Calculated properties

When Co1 Cu3 in R-3m (at the lattice parameters of CoPt3) is calculated with OFR2, the electronic DOS in a window of about ±0.2 eV centered on the Fermi energy is 0.599 states/eV per atom, the mean carrier speed at the Fermi energy is 4.839 10⁵ m/s, the spin polarization near the Fermi level is -42.92 % and the largest atomic spin magnetic moment is 1.964 μB.
We ran r2SCAN meta-GGA on Pb5 Si2 Sn1 in Amm2 and found that its electronic DOS in a window of about ±0.2 eV centered on the Fermi energy is 0.182 states/eV per atom.
When Cu1 Mo2 Ti2 in I4/mmm is calculated with r2SCAN meta-GGA, the electronic DOS in a window of about ±0.2 eV centered on the Fermi energy is 0.943 states/eV per atom, the direction-averaged Drude plasma frequency is 4.436 eV, the free-carrier plasma energy in the ab plane is 4.919 eV, the orientationally averaged ρλ figure of merit is 9.256 10⁻¹⁶ Ω m² and the product of resistivity and electron mean free path in the ab plane is 7.604 10⁻¹⁶ Ω m².
We ran HISS+SOC on HfPt2Si2 in I4/mmm and found that its electronic DOS in a window of about ±0.2 eV centered on the Fermi energy is 0.387 states/eV per atom.